DFT results

Sc2CoIn (space group P4/mmm) | GGA-PBEsol | formation energy: -0.44 eV per atom
Mo2RuCo (space group P4/mmm) | MACE-MPA-0 (machine-learned potential) | formation energy: 0.05 eV per atom
BaAt2 (space group P-3m1) | GGA-PBEsol (remark: doubtful: it includes the strain energy of another functional's geometry) | formation energy: -1.68 eV per atom
ScY2GaN4 (space group Cmmm) | SevenNet-l3i5 (machine-learned potential) | formation energy: -1.22 eV per atom